{"formula": "Ga5AlN5P", "sg": "P3m1, #156", "xc": "MACE-MPA-0 (machine-learned potential)", "compression modulus [GPa]": 130}
{"formula": "ordered Ta0.25Nb0.75P", "sg": "C2, #5", "xc": "PET-OMat-S (machine-learned potential)", "compression modulus [GPa]": 189}
{"formula": "ordered GeS0.25Te0.75", "sg": "Cm, #8", "xc": "PET-MAD-S 1.6 (machine-learned potential)", "compression modulus [GPa]": 31}
{"formula": "GeSb2SeTe3", "sg": "R3m, #160", "xc": "LDA", "compression modulus [GPa]": 43}
{"formula": "hafnium cobalt nickel silicide HfCoNiSi2", "sg": "I-4m2, #119", "xc": "PET-OMat-S (machine-learned potential)", "compression modulus [GPa]": 179}
{"formula": "rhenium tungsten molybdenum oxide Re2WMoO12", "sg": "P4mm, #99", "xc": "MACE-MPA-0 (machine-learned potential)", "compression modulus [GPa]": 171}
{"formula": "TaW2Ge2Si4", "sg": "Cm", "xc": "MACE-MPA-0 (machine-learned potential)", "compression modulus [GPa]": 227}
{"formula": "Ta3WMo2 intermetallic", "sg": "Amm2, #38", "xc": "PET-OMAD-S (machine-learned potential)", "compression modulus [GPa]": 220}
{"formula": "Ta2W2GeSi7", "sg": "Cm", "xc": "MACE-MPA-0 (machine-learned potential)", "compression modulus [GPa]": 238}
{"formula": "HfTi2N3", "sg": "I4/mmm", "xc": "PBE", "compression modulus [GPa]": 262}
{"formula": "zinc-blende CdSe", "sg": "F-43m, #216", "xc": "revPBE+D3(BJ)", "compression modulus [GPa]": 52, "observed": "CdSe (P63mc): bulk modulus 55 GPa"}
{"formula": "V4Sn3GeH4", "sg": "P-6m2, #187", "xc": "MACE-MPA-0 (machine-learned potential)", "remark": "doubtful: it relaxed to a cell whose proportions differ from the given one's by over 8%", "compression modulus [GPa]": 110}